Simulation summary

Fe6PtGe (P4/mmm), uniaxial strain ε = -2.4% along [001] by WC => D(E) averaged from about 0.2 eV below to about 0.2 eV above EF 0.771 states/eV per atom, spin polarisation in the vicinity of the Fermi level -21.78 %, largest single-site spin moment (m_max) 2.590 μ_B
VNbSe4 (P-6m2) by DFT-LDA => D(E) averaged from about 0.2 eV below to about 0.2 eV above EF 0.762 states/eV per atom, spin polarisation in the vicinity of the Fermi level -15.35 %, largest single-site spin moment (m_max) 0.727 μ_B
YScGe (I4/mmm) by DFT-LDA => D(E) averaged from about 0.2 eV below to about 0.2 eV above EF 1.276 states/eV per atom
Mg2ReB6 (P6/mmm) by r2SCAN meta-GGA (remark: doubtful) => D(E) averaged from about 0.2 eV below to about 0.2 eV above EF 0.289 states/eV per atom
TaNbCo6 (P4/mmm), uniaxial strain ε = +4.5% along [001] by DFT (PBEsol) => D(E) averaged from about 0.2 eV below to about 0.2 eV above EF 1.108 states/eV per atom, strain energy 19.96 meV per atom, uniaxial stress (tension positive) 12.14 GPa
V2AlGaO6 (R3) by DFT-LDA => D(E) averaged from about 0.2 eV below to about 0.2 eV above EF 0.590 states/eV per atom, spin polarisation in the vicinity of the Fermi level -4.58 %, largest single-site spin moment (m_max) 0.990 μ_B
CuIn2GeO6 (P-6m2), +1.5% biaxial strain in the (11-20) plane by DFT-LDA (remark: doubtful) => D(E) averaged from about 0.2 eV below to about 0.2 eV above EF 0.140 states/eV per atom, spin polarisation in the vicinity of the Fermi level 8.26 %
Th2SbPTe2 (P-4m2) by r2SCAN meta-GGA => D(E) averaged from about 0.2 eV below to about 0.2 eV above EF 0.299 states/eV per atom
Zn3Bi2 (Pn-3m), lattice parameters set to Zn3Sb2 values by DFT-LDA => D(E) averaged from about 0.2 eV below to about 0.2 eV above EF 0.171 states/eV per atom
TiF (P63/mmc), pressurized to 10 GPa by DFT (PBEsol) => D(E) averaged from about 0.2 eV below to about 0.2 eV above EF 0.984 states/eV per atom
Si5C4Ge (P3m1) by TPSS => D(E) averaged from about 0.2 eV below to about 0.2 eV above EF 0.119 states/eV per atom
L12 YIn3 by DFT (PBEsol) => D(E) averaged from about 0.2 eV below to about 0.2 eV above EF 0.477 states/eV per atom
PtTe2 (P-3m1) by r2SCAN+rVV10 => D(E) averaged from about 0.2 eV below to about 0.2 eV above EF 0.383 states/eV per atom, mean Fermi velocity ⟨vF⟩ 5.439 10⁵ m/s
Mo (Im-3m) by DFT-LDA => D(E) averaged from about 0.2 eV below to about 0.2 eV above EF 0.641 states/eV per atom, mean Fermi velocity ⟨vF⟩ 7.734 10⁵ m/s
NiAg2Al3 (P4/mmm) by RPBE => D(E) averaged from about 0.2 eV below to about 0.2 eV above EF 0.278 states/eV per atom
SrZrPt2Bi2 (R3m), +2.25% equibiaxial strain in (0001), other strain components zero by RPBE => D(E) averaged from about 0.2 eV below to about 0.2 eV above EF 0.119 states/eV per atom
HfSi4CGe4 (R3m), at 7.5 GPa by r2SCAN meta-GGA => D(E) averaged from about 0.2 eV below to about 0.2 eV above EF 0.434 states/eV per atom
CdCO (I212121) by DFT (PBEsol) (remark: doubtful) => D(E) averaged from about 0.2 eV below to about 0.2 eV above EF 0.067 states/eV per atom
ZrMoSiGe (P4/mmm) by DFT (PBEsol) => D(E) averaged from about 0.2 eV below to about 0.2 eV above EF 0.699 states/eV per atom
Hf4ZrC5 (R-3m), -0.75% isotropic strain within the (0001) plane by DFT (PBE) => D(E) averaged from about 0.2 eV below to about 0.2 eV above EF 0.142 states/eV per atom
TaVH (Cm), -1% isotropic strain within the (001) plane by DFT (PBEsol) => D(E) averaged from about 0.2 eV below to about 0.2 eV above EF 0.615 states/eV per atom, mean Fermi velocity ⟨vF⟩ 4.450 10⁵ m/s, strain energy 1.500 meV per atom, average in-plane stress (tensile positive) -2.337 GPa
T-La2CuO4 (I4/mmm) by AM05 => D(E) averaged from about 0.2 eV below to about 0.2 eV above EF 0.178 states/eV per atom
Ni2GeSi (Pmc21) by DFT-LDA => D(E) averaged from about 0.2 eV below to about 0.2 eV above EF 0.304 states/eV per atom
rock-salt TiN (Fm-3m) by WC => D(E) averaged from about 0.2 eV below to about 0.2 eV above EF 0.402 states/eV per atom, mean Fermi velocity ⟨vF⟩ 7.357 10⁵ m/s
Fe2CoNi (P4/mmm) by DFT-LDA => D(E) averaged from about 0.2 eV below to about 0.2 eV above EF 1.188 states/eV per atom, spin polarisation in the vicinity of the Fermi level -72.39 %, largest single-site spin moment (m_max) 2.897 μ_B
VCl3, two-dimensional crystal by DFT (PBE) => D(E) averaged from about 0.2 eV below to about 0.2 eV above EF 0.978 states/eV per atom, spin polarisation in the vicinity of the Fermi level 100 %, largest single-site spin moment (m_max) 1.682 μ_B
Ru2Ni (P4/nmm) by vdW-DF => D(E) averaged from about 0.2 eV below to about 0.2 eV above EF 1.293 states/eV per atom
AuInO2 (P63/mmc), +2.4% strain along the [11-20] axis, no transverse cell relaxation by DFT (PBEsol) (remark: doubtful) => D(E) averaged from about 0.2 eV below to about 0.2 eV above EF 0.071 states/eV per atom
PbSnPBi (R3m) by PW91 => D(E) averaged from about 0.2 eV below to about 0.2 eV above EF 0.413 states/eV per atom
BaMgGa4 (Pmmm) by rSCAN => D(E) averaged from about 0.2 eV below to about 0.2 eV above EF 0.403 states/eV per atom
LaIrGe3 (I4mm), +2% equibiaxial strain in (001), other strain components zero by DFT (PBEsol) => D(E) averaged from about 0.2 eV below to about 0.2 eV above EF 0.325 states/eV per atom, strain energy 12.03 meV per atom, average in-plane stress (tensile positive) 4.815 GPa
Hf3TiC4 (Cmmm) by DFT (PBEsol) => D(E) averaged from about 0.2 eV below to about 0.2 eV above EF 0.148 states/eV per atom